Relaxed structures from a DFT study of these cases:
- an O vacancy with 2 N in place of 2 O beside it near the interface of amorphous SiO2 on amorphous InGaZnO4
- an O vacancy near the interface of amorphous SiO2 on amorphous InGaZnO4

They can include metastable forms and reference structures, such as a clean host or a free molecule. Learned potentials proposed many of the starting structures, and made any amorphous part.

A periodic cell (Ga20In20N2O147Si35Zn20), relaxed in r2SCAN:
244
Lattice="11 0 0 0 11 0 0 0 26.3236" pbc="T T T"
Si 9.337 10.083 0.101
O 4.764 10.299 0.069
O 7.644 9.975 0.183
O 9.784 0.559 0.417
O 6.736 1.894 0.381
O 1.578 7.479 0.521
Zn 8.849 2.149 0.608
O 4.658 3.755 0.561
Zn 0.477 5.792 0.586
Ga 6.296 0.164 0.729
O 2.181 2.515 0.736
O 2.108 10.435 0.817
In 5.431 5.801 0.925
O 9.574 6.029 1.006
O 6.689 7.461 1.147
O 10.033 9.049 1.171
In 8.675 7.58 1.924
Ga 0.948 8.74 1.903
Zn 3.015 3.896 1.987
In 1.914 1.02 2.205
O 9.062 3.228 2.185
O 1.085 4.746 2.196
O 6.077 10.807 2.493
O 4.321 5.42 2.668
Zn 4.645 9.404 2.705
O 2.736 8.478 2.827
Ga 10.706 3.626 2.856
O 10.979 7.503 3.095
O 6.021 2.856 3.151
O 0.76 10.267 3.156
O 0.474 2.036 3.339
O 3.527 10.96 3.323
Zn 7.883 2.51 3.505
O 3.152 2.567 3.469
Zn 3.692 7.011 3.737
O 8.2 8.585 3.675
Ga 5.589 4.53 3.764
O 7.041 5.658 3.886
Zn 0.815 5.929 3.912
Zn 7.423 10.316 3.868
In 5.044 1.239 4.02
O 5.164 8.236 4.243
Ga 2.28 9.86 4.158
O 8.592 0.839 4.255
O 10.376 4.552 4.481
In 10.681 0.618 4.669
In 9.988 8.197 4.818
O 2.447 6.152 4.933
Zn 6.86 7.444 4.862
Ga 2.561 2.242 5.198
O 6.169 10.91 5.269
O 1.781 0.58 5.442
O 4.803 4.592 5.426
In 8.413 4.976 5.374
O 7.342 3.162 5.54
O 2.713 9.031 5.695
O 8.596 6.989 5.842
O 10.588 9.864 5.798
O 4.257 1.917 5.941
Zn 5.04 9.357 5.964
O 0.234 6.983 6.097
O 10.195 1.873 6.325
O 1.884 3.604 6.314
Zn 10.885 3.693 6.291
Ga 3.206 5.007 6.277
In 7.986 1.248 6.361
Ga 1.949 7.543 6.49
Ga 5.678 3.525 6.717
O 6.203 7.99 6.945
O 9.486 4.782 7.251
In 2.021 10.509 7.303
O 3.197 6.467 7.412
Ga 10.05 6.62 7.526
O 8.149 10.517 7.527
O 6.178 1.847 7.564
O 6.6 4.923 7.639
O 4.229 10.191 7.574
Ga 4.526 1.009 7.677
Zn 10.039 9.846 7.668
O 4.053 3.977 7.884
Ga 7.522 8.808 7.959
Zn 5.319 6.615 8.107
O 1.55 8.61 8.083
O 2.764 1.354 8.308
O 9.247 8.126 8.264
Zn 10.446 1.729 8.358
O 8.556 2.239 8.393
O 0.327 0 8.54
Ga 2.44 3.174 8.479
Ga 7.988 4.047 8.58
O 0.402 6.136 8.783
O 0.609 3.301 8.9
Ga 6.933 1.42 9.313
In 2.213 7.109 9.424
O 4.334 7.642 9.515
O 5.104 0.734 9.627
O 6.882 9.076 9.674
In 4.825 9.618 9.738
Ga 10.734 4.738 9.77
O 8.889 5.096 9.818
O 6.749 3.219 9.92
Zn 5.015 4.116 9.9
Zn 0.872 9.877 10.149
O 3.259 3.242 10.26
O 6.019 5.824 10.503
O 2.877 10.214 10.635
In 3.187 1.246 10.746
O 7.691 0.618 10.779
O 3.076 5.79 10.788
Ga 7.779 5.913 11.131
O 1.362 8.232 11.11
In 8.394 9.631 11.08
O 10.353 10.644 11.117
O 9.759 2.746 11.295
Ga 4.606 6.694 11.348
O 0.288 5.137 11.498
O 8.686 7.467 11.549
Zn 2.104 4.25 11.57
Ga 10.739 1.299 11.819
In 7.725 2.483 11.823
O 1.411 2.079 11.978
O 4.813 8.469 12.068
O 5.617 2.434 12.285
O 7.751 4.623 12.489
In 0.343 7.109 12.475
Zn 9.904 4.237 12.624
In 2.831 9.176 12.714
O 3.522 0.836 12.784
O 4.591 5.7 13.113
O 7.621 9.515 13.089
Si 4.948 1.365 13.357
O 2.279 7.037 13.449
O 10.348 8.923 13.358
O 2.376 4.336 13.527
Zn 8.671 7.825 13.56
Ga 5.846 8.949 13.609
O 5.709 10.983 13.623
O 10.387 0.868 13.718
In 5.986 4.012 13.803
O 10.006 6.25 13.78
O 1.491 10.325 13.781
Si 3.152 5.733 13.942
Zn 7.585 0.219 13.961
N 7.938 2.055 13.96
In 2.305 2.246 13.99
Si 10.931 10.239 14.106
O 6.926 7.466 14.441
O 4.545 2.418 14.528
N 10.146 3.696 14.481
O 4.184 9.007 14.587
Si 9.47 2.179 14.654
Si 9.952 5.26 15.101
O 6.161 5.067 15.477
O 3.39 5.749 15.55
O 10.343 10.128 15.629
Si 7.067 6.355 15.669
O 8.604 5.831 15.818
O 1.853 1.834 15.883
O 0.172 5.598 16.098
Si 4.105 9.583 16.117
O 9.661 1.591 16.168
O 5.392 10.544 16.28
O 2.765 10.405 16.466
O 7.873 10.761 16.47
Si 9.474 0.052 16.636
O 4.333 3.699 16.975
Si 3.59 5.119 17.032
O 6.671 7.146 17.029
Si 2.402 0.893 17.054
O 4.309 8.407 17.188
Si 6.491 0.172 17.254
O 6.251 1.772 17.34
Si 0.599 5.461 17.628
O 2.121 4.922 17.706
O 3.719 1.384 17.882
Si 4.886 2.499 17.875
Si 5.339 7.39 17.904
O 4.478 6.033 18.041
O 1.258 0.804 18.193
O 9.884 10.75 18.157
O 0.522 6.952 18.271
O 10.595 4.495 18.465
O 6.463 10.54 18.742
Si 10.908 0.66 19.034
O 10.092 2.035 19.267
O 5.866 8.021 19.316
O 5.261 3.051 19.358
O 2.568 8.037 19.576
Si 10.356 3.543 19.748
Si 1.108 7.343 19.709
Si 5.891 9.554 19.887
O 4.342 9.873 20.261
O 0.252 0.003 20.459
O 3.124 4.057 20.47
O 0.136 8.383 20.475
Si 4.701 3.825 20.646
O 1.266 6.007 20.595
O 0.67 3.476 20.678
O 9.129 4.079 20.686
Si 3.321 8.759 20.819
O 5.335 5.307 20.854
Si 1.752 4.568 21.113
Si 0.605 9.692 21.318
O 6.713 9.754 21.255
O 4.051 7.595 21.695
O 2.184 9.537 21.669
O 4.976 2.957 21.982
Si 5.034 6.359 22.047
Si 8.834 3.945 22.272
O 6.478 6.945 22.434
O 7.55 3.009 22.526
O 1.89 4.703 22.712
O 10.848 9.782 22.722
O 8.905 8.021 22.84
Si 6.764 10.345 22.78
O 6.084 0.809 22.885
Si 6.115 2.41 22.984
O 10.168 3.408 23.01
O 8.546 5.392 23.002
O 8.349 10.587 23.077
Si 7.861 6.861 23.22
O 4.372 5.517 23.295
Si 9.445 9.455 23.407
O 6.109 9.347 23.848
Si 2.925 5.045 23.891
O 5.772 2.89 24.499
Si 10.582 3.433 24.582
O 2.394 6.341 24.723
O 0.751 2.346 24.833
O 2.982 3.686 24.788
O 7.599 6.906 24.831
O 9.7 9.41 24.993
O 3.003 0.918 25.137
O 2.85 9.082 25.082
O 10.921 4.926 25.174
O 9.149 3.168 25.336
Si 2.26 2.365 25.44
In 6.22 8.447 25.65
In 8.726 5.264 25.65
Si 2.779 7.569 25.711
Si 3.165 10.47 25.906
Si 5.956 3.212 26.075
O 4.335 7.28 26.187
O 6.891 4.546 26.302

A periodic cell (Ga20In20N2O147Si35Zn20), relaxed in r2SCAN:
244
Lattice="11 0 0 0 11 0 0 0 26.3236" pbc="T T T"
O 6.893 4.552 0.016
Si 9.334 10.09 0.097
O 4.757 10.305 0.067
O 7.641 9.982 0.178
O 9.779 0.566 0.416
O 6.726 1.9 0.391
O 1.576 7.484 0.526
Zn 8.843 2.155 0.608
O 4.648 3.77 0.566
Zn 0.476 5.796 0.585
Ga 6.288 0.167 0.726
O 2.175 2.521 0.731
O 2.103 10.439 0.821
In 5.427 5.813 0.941
O 9.576 6.034 1.014
O 6.694 7.468 1.147
O 10.028 9.056 1.169
In 8.678 7.587 1.93
Ga 0.944 8.745 1.905
Zn 3.01 3.9 1.986
In 1.908 1.028 2.203
O 9.051 3.237 2.183
O 1.079 4.753 2.2
O 6.07 10.807 2.492
O 4.312 5.428 2.679
Zn 4.638 9.406 2.708
O 2.729 8.483 2.833
Ga 10.696 3.636 2.856
O 10.97 7.512 3.1
O 6.009 2.863 3.154
O 0.749 10.269 3.16
O 0.459 2.039 3.327
O 3.524 10.964 3.323
Zn 7.871 2.517 3.499
O 3.143 2.566 3.464
Zn 3.684 7.018 3.75
O 8.191 8.582 3.684
Ga 5.573 4.533 3.779
O 7.025 5.662 3.906
Zn 0.807 5.936 3.914
Zn 7.418 10.316 3.86
In 5.04 1.24 4.023
O 8.58 0.845 4.246
Ga 2.273 9.87 4.158
O 5.155 8.245 4.254
O 10.363 4.56 4.481
In 10.668 0.625 4.662
In 9.982 8.21 4.823
O 2.434 6.164 4.945
Zn 6.851 7.447 4.877
Ga 2.557 2.243 5.196
O 6.173 10.912 5.272
O 1.766 0.582 5.431
O 4.781 4.591 5.437
In 8.399 4.971 5.383
O 7.321 3.159 5.545
O 2.697 9.044 5.7
O 10.542 9.886 5.816
O 4.251 1.913 5.941
O 8.6 6.987 5.854
Zn 5.034 9.365 5.976
O 0.227 7.008 6.105
O 10.178 1.877 6.317
O 1.866 3.606 6.289
Zn 10.876 3.697 6.291
Ga 3.183 5.001 6.288
In 7.962 1.241 6.351
Ga 1.945 7.552 6.495
Ga 5.65 3.514 6.725
O 6.198 7.987 6.944
O 9.476 4.785 7.258
In 2.002 10.52 7.296
O 3.186 6.468 7.419
Ga 10.022 6.636 7.513
O 6.157 1.835 7.569
O 6.578 4.916 7.643
O 4.224 10.181 7.592
O 8.11 10.541 7.578
Ga 4.505 1.003 7.703
Zn 10.011 9.864 7.693
O 4.022 3.964 7.895
Ga 7.499 8.814 7.971
Zn 5.316 6.613 8.118
O 1.559 8.626 8.102
O 2.74 1.336 8.281
Zn 10.432 1.731 8.338
O 9.225 8.138 8.273
O 8.54 2.238 8.382
Ga 2.427 3.136 8.505
O 0.315 0.003 8.561
Ga 7.964 4.039 8.584
O 0.38 6.157 8.777
O 0.59 3.307 8.87
Ga 6.935 1.393 9.297
In 2.216 7.091 9.409
O 4.327 7.644 9.525
O 5.077 0.737 9.652
Ga 10.715 4.741 9.732
O 6.848 9.047 9.688
O 8.869 5.092 9.818
In 4.799 9.625 9.771
O 6.726 3.198 9.911
Zn 4.993 4.086 9.925
Zn 0.894 9.87 10.158
O 3.236 3.212 10.273
O 6.018 5.802 10.506
O 7.671 0.6 10.778
O 3.083 5.768 10.769
O 2.909 10.243 10.795
In 3.236 1.269 10.929
Ga 7.77 5.898 11.142
O 1.374 8.21 11.099
In 8.351 9.602 11.081
O 10.306 10.565 11.095
O 9.655 2.718 11.252
Ga 4.608 6.661 11.354
O 0.273 5.103 11.468
Zn 2.104 4.256 11.551
O 8.684 7.448 11.569
Ga 10.62 1.252 11.711
In 7.621 2.474 11.82
O 1.278 2.042 11.873
O 4.815 8.414 12.083
O 5.518 2.497 12.288
In 0.31 7.074 12.424
O 7.757 4.618 12.514
Zn 9.863 4.194 12.574
In 2.824 9.057 12.749
O 3.381 1.196 13.036
O 4.578 5.684 13.122
O 7.589 9.515 13.104
O 10.345 8.879 13.342
O 5.592 0.004 13.429
O 2.25 6.992 13.441
Si 4.917 1.48 13.479
O 2.368 4.302 13.508
Zn 8.678 7.816 13.577
Ga 5.842 8.939 13.6
O 10.458 0.837 13.692
O 10.029 6.187 13.768
O 1.509 10.248 13.787
Zn 7.455 0.242 13.931
N 7.987 2.026 13.921
In 6.025 4.038 13.884
Si 3.14 5.695 13.943
In 1.805 2.293 13.961
Si 10.949 10.183 14.092
N 10.287 3.602 14.413
O 6.989 7.463 14.491
Si 9.511 2.112 14.605
O 4.215 8.986 14.599
O 4.997 2.412 14.766
Si 10.011 5.18 15.069
O 6.124 5.139 15.54
O 3.364 5.724 15.549
O 10.349 10.089 15.607
Si 7.13 6.345 15.711
O 8.633 5.685 15.782
O 1.928 1.875 15.897
O 9.71 1.558 16.128
O 0.214 5.521 16.083
Si 4.17 9.615 16.112
O 5.439 10.616 16.198
O 2.814 10.41 16.462
O 7.901 10.761 16.483
Si 9.501 0.027 16.621
Si 2.454 0.903 17.048
O 4.354 3.72 17.029
Si 3.62 5.137 17.042
O 6.801 7.139 17.092
Si 6.515 0.191 17.245
O 4.456 8.47 17.197
O 6.312 1.787 17.394
Si 0.62 5.445 17.628
O 2.155 4.959 17.74
O 3.773 1.376 17.879
Si 4.928 2.505 17.889
Si 5.435 7.403 17.915
O 4.52 6.081 18.011
O 9.939 10.733 18.135
O 1.306 0.8 18.184
O 0.494 6.944 18.248
O 10.62 4.473 18.46
O 6.443 10.511 18.709
Si 10.952 0.65 19.017
O 10.125 2.019 19.25
O 5.277 3.035 19.388
O 5.916 8.007 19.354
O 2.549 8.029 19.546
Si 10.375 3.524 19.744
Si 1.088 7.338 19.685
Si 5.893 9.553 19.887
O 4.336 9.848 20.242
O 0.283 10.995 20.445
O 3.136 4.077 20.478
O 0.121 8.378 20.458
O 1.249 6.003 20.573
O 0.684 3.468 20.684
Si 4.708 3.819 20.661
O 9.137 4.052 20.671
Si 3.312 8.736 20.794
O 5.362 5.294 20.864
Si 1.754 4.576 21.11
Si 0.606 9.679 21.307
O 6.703 9.801 21.255
O 4.039 7.568 21.666
O 2.181 9.504 21.66
O 4.961 2.956 22.006
Si 5.037 6.354 22.043
Si 8.831 3.946 22.258
O 6.468 6.964 22.438
O 7.544 3.016 22.521
O 1.885 4.727 22.709
O 10.844 9.783 22.708
O 8.899 8.03 22.84
Si 6.762 10.361 22.79
O 6.082 0.822 22.928
Si 6.112 2.424 23.001
O 10.161 3.415 23.008
O 8.542 5.402 22.964
O 8.35 10.598 23.079
Si 7.859 6.864 23.21
O 4.373 5.521 23.295
Si 9.444 9.462 23.402
O 6.114 9.35 23.848
Si 2.925 5.05 23.889
O 5.783 2.923 24.512
Si 10.572 3.441 24.58
O 2.397 6.34 24.734
O 0.74 2.353 24.832
O 2.977 3.685 24.779
O 7.599 6.896 24.824
O 9.702 9.42 24.989
O 2.991 0.92 25.135
O 2.844 9.085 25.086
O 10.911 4.934 25.174
O 9.139 3.176 25.335
Si 2.252 2.369 25.435
In 6.224 8.447 25.647
In 8.72 5.269 25.663
Si 2.777 7.573 25.717
Si 3.158 10.474 25.907
Si 5.952 3.225 26.092
O 4.335 7.29 26.196

A periodic cell (Ga20In20N2O147Si35Zn20), relaxed in r2SCAN:
244
Lattice="11 0 0 0 11 0 0 0 26.3236" pbc="T T T"
Si 9.355 10.08 0.102
O 4.795 10.283 0.065
O 7.663 9.965 0.201
O 9.803 0.553 0.43
O 6.746 1.877 0.419
O 1.604 7.463 0.54
Zn 8.855 2.133 0.634
O 4.673 3.742 0.588
Zn 0.494 5.78 0.605
Ga 6.307 0.142 0.762
O 2.199 2.5 0.761
O 2.141 10.425 0.841
In 5.452 5.785 0.959
O 9.593 6.011 1.03
O 6.721 7.438 1.149
O 10.057 9.036 1.155
In 8.702 7.581 1.927
Ga 0.962 8.732 1.918
Zn 3.01 3.889 2.014
In 1.904 1.009 2.232
O 9.042 3.225 2.204
O 1.077 4.727 2.215
O 6.064 10.787 2.525
O 4.314 5.411 2.687
Zn 4.629 9.397 2.764
Ga 10.692 3.613 2.873
O 2.732 8.474 2.864
O 10.966 7.495 3.094
O 6.003 2.84 3.188
O 0.752 10.262 3.159
O 0.443 2.015 3.351
O 3.516 10.955 3.369
Zn 7.862 2.482 3.506
O 3.139 2.562 3.495
O 8.186 8.578 3.676
Ga 5.556 4.511 3.805
Zn 3.686 7.001 3.768
O 7.013 5.634 3.907
Zn 0.79 5.916 3.925
Zn 7.405 10.301 3.912
In 5.034 1.224 4.065
Ga 2.25 9.864 4.191
O 8.561 0.835 4.279
O 5.155 8.227 4.299
O 10.361 4.527 4.5
In 10.643 0.627 4.71
In 9.963 8.195 4.811
O 2.421 6.144 4.934
Zn 6.846 7.426 4.887
Ga 2.566 2.242 5.226
O 6.16 10.902 5.326
In 8.395 4.946 5.367
O 1.752 0.596 5.455
O 4.765 4.595 5.461
O 7.277 3.154 5.605
O 2.717 9.038 5.725
O 8.578 6.97 5.838
O 10.659 9.833 5.779
O 4.261 1.918 5.979
Zn 5.015 9.332 6.047
O 0.193 6.982 6.083
O 1.854 3.593 6.331
Zn 10.853 3.663 6.338
Ga 3.171 5.027 6.31
In 7.889 1.245 6.412
O 10.09 1.865 6.373
Ga 1.891 7.56 6.488
Ga 5.623 3.52 6.761
O 6.233 7.995 6.998
O 9.441 4.766 7.242
In 2.02 10.518 7.309
O 3.08 6.477 7.42
O 8.263 10.498 7.447
Ga 10.013 6.6 7.513
O 4.234 10.205 7.649
O 6.136 1.871 7.69
O 6.558 4.92 7.697
Zn 10.121 9.768 7.652
Ga 4.5 1.022 7.769
O 3.975 3.951 7.902
Ga 7.546 8.876 7.939
O 1.492 8.642 8.1
O 2.714 1.324 8.278
O 9.231 8.104 8.284
Zn 10.323 1.673 8.382
Ga 2.332 3.113 8.43
Zn 5.635 6.678 8.385
O 0.305 0.007 8.557
O 8.447 2.241 8.566
Ga 7.934 4.062 8.626
O 0.426 6.132 8.731
O 0.496 3.268 8.809
In 2.283 7.073 9.355
O 4.333 7.745 9.497
Ga 6.811 1.529 9.554
O 6.887 9.24 9.64
Ga 10.751 4.735 9.695
O 5.016 0.806 9.761
Zn 4.755 4.202 9.825
O 8.925 5.143 9.751
In 4.789 9.705 9.879
O 6.538 3.369 10.026
Zn 0.869 9.82 10.11
O 3.042 3.179 10.236
O 6.257 6.2 10.414
O 3.413 5.65 10.545
O 2.796 10.264 10.797
In 2.947 1.281 10.937
O 1.398 8.145 11.03
In 8.379 9.655 11.024
O 10.268 10.576 11.037
O 7.569 0.761 11.1
Ga 7.964 6.07 11.095
O 9.507 2.738 11.316
Ga 4.732 6.789 11.325
O 0.367 5.135 11.408
Zn 2.231 4.418 11.526
O 8.97 7.565 11.528
Ga 10.46 1.26 11.7
O 1.097 2.034 11.912
In 7.47 2.946 11.958
O 4.795 8.616 11.965
In 0.191 7.145 12.345
Zn 9.997 4.218 12.526
O 8.084 4.871 12.463
In 2.765 9.053 12.74
O 5.569 2.684 12.773
O 3.262 1.424 12.996
O 7.551 9.536 13.007
O 4.491 6.131 13.061
O 5.467 0.025 13.226
Zn 7.382 0.431 13.287
O 10.326 8.926 13.378
Si 4.771 1.467 13.534
O 2.434 4.448 13.458
O 2.1 7.108 13.49
Ga 5.801 9.05 13.514
Zn 8.684 7.886 13.587
O 10.292 0.789 13.701
O 10.109 6.213 13.827
O 1.484 10.318 13.753
Si 3.145 5.884 13.911
In 1.669 2.522 13.963
N 7.966 2.075 14.092
Si 10.944 10.207 14.127
N 10.399 3.535 14.376
O 7.022 7.432 14.402
O 4.22 9.025 14.553
Si 9.561 2.07 14.655
In 6.38 3.158 15.004
Si 10.029 5.136 15.038
O 4.779 1.895 15.073
O 6.042 5.073 15.301
O 3.366 5.793 15.533
Si 7.092 6.244 15.537
O 8.553 5.461 15.672
O 10.421 10.103 15.667
O 1.901 1.922 15.864
O 0.156 5.445 16.135
Si 4.2 9.624 16.077
O 9.772 1.561 16.19
O 5.538 10.526 16.205
O 2.87 10.462 16.418
O 7.972 10.777 16.613
Si 9.564 0.019 16.69
O 6.753 7.011 16.945
Si 2.464 0.946 16.988
O 4.451 3.757 16.984
Si 3.63 5.16 17
O 4.428 8.434 17.13
Si 6.551 0.194 17.248
O 6.317 1.834 17.301
O 2.181 4.888 17.698
Si 0.637 5.375 17.652
Si 5.448 7.387 17.823
O 3.76 1.417 17.873
Si 4.916 2.516 17.893
O 4.512 6.082 18.008
O 1.335 0.822 18.145
O 10.019 10.689 18.193
O 0.524 6.876 18.265
O 10.668 4.402 18.513
O 6.388 10.643 18.758
Si 0.036 0.62 19.047
O 6.002 8.05 19.213
O 10.169 1.959 19.323
O 5.301 3.017 19.382
O 2.574 7.961 19.558
Si 1.106 7.288 19.702
Si 10.421 3.467 19.805
Si 5.906 9.553 19.854
O 4.345 9.782 20.226
O 3.176 4.077 20.483
O 0.151 8.349 20.462
O 0.44 10.961 20.453
O 1.25 5.958 20.601
O 0.736 3.415 20.736
Si 4.742 3.788 20.677
O 9.176 4.009 20.711
Si 3.347 8.661 20.801
O 5.432 5.241 20.886
Si 1.791 4.545 21.139
O 6.711 9.747 21.234
Si 0.668 9.632 21.323
O 4.104 7.502 21.649
O 2.229 9.4 21.705
O 4.983 2.905 22.007
Si 5.099 6.302 22.064
Si 8.859 3.909 22.297
O 6.524 6.925 22.446
O 7.56 2.992 22.55
O 1.938 4.701 22.731
O 10.88 9.766 22.706
O 8.953 7.996 22.846
Si 6.789 10.316 22.768
O 6.11 0.778 22.908
Si 6.132 2.377 23.013
O 10.188 3.371 23.041
O 8.584 5.368 23.002
O 8.38 10.563 23.029
Si 7.909 6.839 23.232
O 4.425 5.481 23.318
Si 9.476 9.443 23.393
O 6.161 9.308 23.841
Si 2.969 5.028 23.917
O 5.788 2.855 24.527
Si 10.603 3.414 24.612
O 2.438 6.328 24.739
O 3.008 3.669 24.812
O 7.643 6.888 24.841
O 0.773 2.33 24.861
O 9.713 9.43 24.982
O 2.872 9.068 25.103
O 3.026 0.906 25.157
O 10.942 4.911 25.192
O 9.169 3.153 25.366
Si 2.283 2.35 25.466
In 8.743 5.244 25.68
Si 2.807 7.556 25.734
In 6.247 8.431 25.659
Si 3.191 10.458 25.926
Si 5.967 3.193 26.102
O 4.363 7.27 26.212
O 6.903 4.529 26.315

A periodic cell (Ga20In20N2O147Si35Zn20), relaxed in r2SCAN:
244
Lattice="11 0 0 0 11 0 0 0 26.3236" pbc="T T T"
O 4.771 10.291 0.029
Si 9.317 10.073 0.128
O 7.625 9.962 0.202
O 9.77 0.548 0.443
O 6.728 1.883 0.378
O 1.553 7.471 0.513
Zn 8.846 2.15 0.595
O 4.655 3.74 0.551
Zn 0.448 5.776 0.599
Ga 6.281 0.154 0.734
O 2.174 2.501 0.73
O 2.13 10.431 0.809
In 5.405 5.786 0.914
O 9.539 6.024 0.98
O 6.633 7.464 1.14
O 10.005 9.035 1.196
In 8.619 7.566 1.886
Ga 0.929 8.698 1.913
Zn 2.998 3.875 1.982
In 1.911 0.991 2.198
O 9.058 3.21 2.189
O 1.06 4.717 2.199
O 6.047 10.769 2.495
O 4.309 5.387 2.67
Zn 4.623 9.358 2.726
O 2.732 8.441 2.835
Ga 10.698 3.589 2.877
O 10.979 7.451 3.084
O 0.751 10.232 3.136
O 6.005 2.819 3.155
O 3.512 10.917 3.348
O 0.476 2.001 3.355
O 3.144 2.529 3.448
Zn 7.866 2.481 3.485
O 8.162 8.538 3.66
Ga 5.558 4.487 3.78
Zn 3.67 6.97 3.753
O 7.016 5.605 3.901
Zn 0.798 5.882 3.928
Zn 7.412 10.278 3.863
In 5.043 1.19 4.014
O 8.566 0.812 4.228
Ga 2.25 9.823 4.169
O 5.15 8.191 4.28
O 10.371 4.492 4.518
In 10.647 0.587 4.664
In 9.957 8.146 4.777
O 2.434 6.089 4.928
Zn 6.849 7.388 4.867
Ga 2.54 2.182 5.163
O 6.178 10.873 5.291
O 1.747 0.531 5.433
O 4.771 4.538 5.449
In 8.404 4.925 5.376
O 7.306 3.13 5.56
O 2.66 8.972 5.706
O 10.569 9.809 5.745
O 8.58 6.944 5.83
O 4.236 1.847 5.908
Zn 5.061 9.276 5.989
O 0.194 6.954 6.076
O 10.112 1.819 6.332
O 1.875 3.519 6.317
Ga 3.171 4.96 6.29
In 7.937 1.214 6.353
Zn 10.855 3.621 6.369
Ga 1.89 7.496 6.518
Ga 5.667 3.513 6.748
O 6.248 7.955 7.003
O 9.443 4.759 7.28
In 2.028 10.446 7.287
O 3.01 6.356 7.449
Ga 10.033 6.588 7.511
O 8.202 10.508 7.516
Ga 4.542 0.935 7.596
O 6.154 1.827 7.588
O 6.617 4.917 7.634
Zn 10.074 9.784 7.618
O 4.251 10.121 7.567
O 4.02 3.869 7.917
Ga 7.558 8.829 7.951
O 1.538 8.578 8.14
O 2.795 1.249 8.269
O 9.255 8.093 8.271
Zn 10.344 1.613 8.381
Ga 2.358 3.042 8.396
Zn 5.693 6.598 8.386
O 8.498 2.234 8.469
O 0.327 10.96 8.487
Ga 7.968 4.047 8.613
O 0.519 3.219 8.745
O 0.389 6.098 8.759
Ga 6.878 1.49 9.391
In 2.269 6.966 9.412
O 4.334 7.607 9.468
O 5.119 0.653 9.633
Ga 10.779 4.656 9.701
O 6.923 9.102 9.676
Zn 4.808 4.113 9.849
In 4.826 9.546 9.761
O 6.601 3.31 9.906
O 8.945 4.939 9.916
Zn 0.867 9.694 10.032
O 2.977 3.054 10.253
O 6.285 6.145 10.384
O 3.492 5.539 10.587
O 2.811 10.138 10.648
In 3.297 1.111 10.659
O 7.65 0.739 10.879
In 8.405 9.736 11.013
O 10.373 10.514 11.006
O 1.326 8.032 11.063
Ga 7.922 5.881 11.209
O 0.54 4.999 11.338
Ga 4.787 6.705 11.341
O 9.729 2.571 11.507
Zn 2.355 4.307 11.598
O 8.958 7.332 11.68
In 7.694 2.681 11.867
O 4.723 8.522 11.977
Ga 10.544 1.011 12.125
O 5.556 2.542 12.253
In 0.127 6.911 12.379
O 7.538 4.689 12.542
O 3.412 1.051 12.746
Zn 10.678 3.785 12.735
In 2.649 9.021 12.678
O 0.828 2.171 12.849
O 7.547 9.523 12.914
O 4.628 5.755 13.074
Si 4.906 1.464 13.295
O 2.238 6.971 13.353
O 5.713 0.088 13.47
O 2.468 4.335 13.532
Ga 5.692 9.164 13.49
O 9.79 0.081 13.561
Zn 8.471 7.905 13.566
O 10.331 5.428 13.679
O 10.372 8.407 13.696
O 1.275 10.207 13.673
Zn 7.724 0.296 13.776
In 6.035 4.029 13.946
Si 3.195 5.772 13.902
N 7.71 2.205 14.099
In 2.36 2.298 14.232
Si 10.779 9.899 14.175
O 6.513 7.697 14.333
O 4.011 9.213 14.488
O 4.57 2.418 14.577
Si 9.756 5.478 15.221
Si 8.793 2.61 15.293
O 8.589 6.684 15.261
O 6.302 5.241 15.515
O 3.466 5.806 15.498
Si 6.939 6.688 15.542
N 9.161 4.073 15.757
O 10.389 9.978 15.769
Si 4.02 9.71 16.044
O 9.588 1.476 16.122
O 1.852 2.061 16.139
O 0.014 5.953 16.136
O 5.363 10.603 16.212
O 2.733 10.589 16.452
O 7.852 10.686 16.511
Si 9.461 10.953 16.655
O 4.348 3.776 16.983
Si 3.583 5.196 16.997
O 6.612 7.383 16.971
O 4.195 8.5 17.093
Si 6.464 0.196 17.212
Si 2.411 1.009 17.202
O 6.272 1.819 17.275
O 2.072 5.029 17.57
Si 0.562 5.628 17.604
Si 5.255 7.534 17.844
Si 4.939 2.577 17.877
O 3.775 1.46 17.982
O 4.452 6.142 17.991
O 9.885 10.793 18.198
O 0.59 7.082 18.326
O 1.308 0.802 18.36
O 10.609 4.646 18.486
O 6.383 10.636 18.727
Si 10.884 0.712 19.087
O 10.106 2.126 19.221
O 5.369 3.16 19.334
O 5.758 8.137 19.275
O 2.621 8.162 19.642
Si 10.359 3.636 19.716
Si 1.183 7.421 19.765
Si 5.866 9.647 19.891
O 3.131 3.987 20.397
O 4.359 10.004 20.373
O 0.139 0.058 20.538
Si 4.719 3.878 20.618
O 1.405 6.058 20.593
O 0.189 8.416 20.565
O 0.661 3.549 20.659
O 9.132 4.14 20.68
O 5.228 5.405 20.839
Si 3.336 8.883 20.907
Si 1.802 4.58 21.075
O 6.762 9.787 21.224
Si 0.596 9.763 21.379
O 2.182 9.674 21.721
O 4.055 7.708 21.787
O 5.017 3.024 21.959
Si 5.01 6.43 22.071
Si 8.852 3.974 22.265
O 6.491 6.955 22.404
O 7.577 3.027 22.52
O 1.958 4.682 22.675
O 6.091 0.834 22.839
O 10.857 9.808 22.796
Si 6.774 10.367 22.759
O 8.906 8.039 22.85
Si 6.134 2.434 22.961
O 10.185 3.432 22.999
O 8.552 5.409 23.029
O 8.352 10.607 23.099
Si 7.856 6.883 23.221
O 4.388 5.568 23.328
Si 9.439 9.468 23.437
O 6.108 9.366 23.819
Si 2.937 5.054 23.888
O 5.784 2.888 24.484
Si 10.585 3.431 24.574
O 2.361 6.343 24.703
O 0.754 2.345 24.822
O 2.982 3.697 24.793
O 7.568 6.92 24.828
O 9.672 9.395 25.024
O 3.006 0.921 25.122
O 2.836 9.078 25.07
O 10.916 4.921 25.177
O 9.148 3.155 25.318
Si 2.263 2.367 25.433
In 8.711 5.259 25.611
In 6.179 8.458 25.63
Si 2.751 7.565 25.698
Si 3.166 10.469 25.886
Si 5.956 3.204 26.063
O 4.305 7.267 26.175
O 6.888 4.54 26.297
